compound & symmetry & case & method & remark & result \\
\hline
PtFr2Cl6 & Fm-3m, cubic & point defect S_Cl, substitution level 1/24 & BEEF-vdW & - & total magnetic moment per cell 1 μB; largest local spin magnetic moment μ_spin 0.490 μB \\
copper iron diselenide & P-42m, tetragonal & point defect Pt_Cu (6-fold site), substitution level 1/8 & LMBJ & doubtful & total magnetic moment per cell 0.001 μB; largest local spin magnetic moment μ_spin 3.362 μB \\
Ca2BaP2 & P-3m1, trigonal & point defect V_Ca[0], periodic cell with 45 atoms & PBEsol+SOC & - & total magnetic moment per cell 1.987 μB; largest local spin magnetic moment μ_spin 0.170 μB; maximum absolute local orbital moment 0.004 μB \\
HP-clinoenstatite magnesium metasilicate & - & point defect Fe_Si, 8.33% Fe-doped & DFT-LDA & - & total magnetic moment per cell 4 μB; largest local spin magnetic moment μ_spin 2.954 μB \\
palladium(II) oxide chloride & I41/amd, tetragonal & point defect V_Pd[0], periodic cell with 30 atoms & DFT-LDA & doubtful: the moment doesn't fit the electron count, so bands are partly filled on this k-mesh & total magnetic moment per cell 1.653 μB; largest local spin magnetic moment μ_spin 0.304 μB \\
zinc-blende InP & F-43m & Se substituting for In, 1 in 16 & DFT (r2SCAN) & - & total magnetic moment per cell 1 μB; largest local spin magnetic moment μ_spin 0.232 μB \\
Li2CaMgCl6 & R3 & Ag substituting for Mg, 1 in 4 & DFT (r2SCAN) & - & total magnetic moment per cell 1 μB; largest local spin magnetic moment μ_spin 0.378 μB \\
ferroelectric LiNbO3 & R3c & Te substituting for Nb, 25% Te & AM05 & doubtful & total magnetic moment per cell 0.152 μB; largest local spin magnetic moment μ_spin 0.030 μB \\
NiLa2GeO6 & C2/m, monoclinic & point defect Si_Ge, substitution level 1/4 & DFT (PBEsol) & not the ground state & total magnetic moment per cell 8 μB; largest local spin magnetic moment μ_spin 1.554 μB \\
InNaK2Br4 & P2/m, monoclinic & point defect Ca_Na, substitution level 1/4 & r2SCAN+rVV10 & doubtful: the moment doesn't fit the electron count, so bands are partly filled on this k-mesh & total magnetic moment per cell 0.667 μB; largest local spin magnetic moment μ_spin 0.048 μB \\
MnCs3H5 & I4/mcm, tetragonal & point defect V_Mn[0], periodic cell with 36 atoms & DFT (r2SCAN) & doubtful: the moment doesn't fit the electron count, so bands are partly filled on this k-mesh & total magnetic moment per cell 14.51 μB; largest local spin magnetic moment μ_spin 3.694 μB \\
SnNi4U & F-43m, cubic & point defect Ni_Sn[0], periodic cell with 24 atoms & DFT (PBEsol) & doubtful & total magnetic moment per cell 0.002 μB \\